First-principles data

Calculations on CsRbBa2AsSb (space group P4mm) with vdW-DF3-opt2 (remark: doubtful: it includes the strain energy of another functional's geometry) yield an excess enthalpy over a mechanical mixture of P4mm Cs2Ba2AsSb and P4mm Rb2Ba2AsSb of 0.724 meV atom⁻¹.